{"compound": "Fm-3m Pt (110)/Fm-3m Li₂Te (110), lattice match 3", "method": "r2SCAN+rVV10", "remark": "this method failed a lab check: work of separation", "W_sep [J/m^2]": 1.88}
{"compound": "R3m BaTiO₃ (11-20)/F-43m CdTe (110) interface", "method": "r2SCAN+rVV10 with HSE06 band edges", "VBO (BaTiO₃ − CdTe) [eV]": -2.19, "CBO (BaTiO₃ − CdTe) [eV]": 0.184}
{"compound": "R-3m PdCoO₂ (01-15)/Cmcm BaPd (010)", "method": "r2SCAN+rVV10", "W_sep [J/m^2]": 2.23, "smallest cross-interface atomic separation [Å]": 2.43, "work function difference (PdCoO₂ minus BaPd) [eV]": 2.18}
{"compound": "Cd (10-10)/1L PdSe₂ junction", "method": "r2SCAN+rVV10 with HSE06 band edges", "remark": "this method failed a lab check: a barrier's change between two contacts, against spectra", "n-SBH [eV]": 0.663, "p-SBH [eV]": 1.58}
{"compound": "F-43m ZnTe (110)/Fm-3m ZrO₂ (110) interface", "method": "r2SCAN+rVV10 with HSE06 band edges", "VBO (ZnTe − ZrO₂) [eV]": 2.58, "CBO (ZnTe − ZrO₂) [eV]": -0.383}
{"compound": "GaN/AlN on Al0.5Ga0.5N(10−10)", "experimental value": "the interface of AlN with GaN: conduction band offset 2 eV (in size, (0001) face)", "method": "HSE06 + spin-orbit coupling", "CBO (AlN − GaN) [eV]": 1.19, "computed energy gap of GaN [eV]": 3.38, "computed energy gap of AlN [eV]": 5.47}
{"compound": "Fd-3m C (110)/I4/mmm Bi₂O₂Se (112) interface", "method": "r2SCAN+rVV10 with HSE06 band edges", "VBO (C − Bi₂O₂Se) [eV]": -0.839, "CBO (C − Bi₂O₂Se) [eV]": 3.52}
{"compound": "Pm-3m NiAl (110)/Pm-3m SrTiO₃ (110) interface", "method": "r2SCAN+rVV10 with HSE06 band edges", "remark": "this method failed a lab check: a barrier's change between two metals on one substrate", "n-SBH [eV]": 0.141, "p-SBH [eV]": 3.19}